Simulation summary

crystal	symmetry	case	method	frequency at which the normalised accumulated lattice thermal conductivity for 100 nm crystallites reaches 50% [1/cm]	frequency at which the normalised accumulated lattice thermal conductivity for 100 nm crystallites reaches 90% [1/cm]
Hf<sub>5</sub>Te<sub>4</sub>	I4/m	for T = 300 K	DFT (r2SCAN)	51	118
Sr<sub>2</sub>NiTeO<sub>6</sub>	P2<sub>1</sub>/c	for T = 600 K	r2SCAN+U	71	431
spinel CoCr<sub>2</sub>O<sub>4</sub>	Fd-3m	for T = 300 K	r2SCAN+U	134	291
YAgTe<sub>2</sub>	P-42<sub>1</sub>m	for T = 300 K	r2SCAN+rVV10	36	149
ordered W<sub>0.5</sub>Mo<sub>0.5</sub>Te<sub>0.5</sub>Se<sub>1.5</sub>	P-6m2	for T = 600 K	r2SCAN+rVV10	75	120
MgGeF<sub>6</sub>	R-3	for T = 300 K	DFT (r2SCAN)	83	305
Ba2Cu7(AsO4)6	P-1	at 300 K	DFT (r2SCAN)	48	175
monoclinic AgSnO5P	C2/c, #15	at 300 K	DFT (r2SCAN)	92	279
Sr4NiO6	R-3c	at 300 K	r2SCAN+U	83	221
MoTe<sub>2</sub>	P-6m2	for T = 600 K	r2SCAN+rVV10	61	99
Nd4Cu2O7	C2/m	at 300 K	DFT (r2SCAN)	106	426
BaGaAsO	P6<sub>3</sub>mc	for T = 600 K	DFT (r2SCAN)	69	138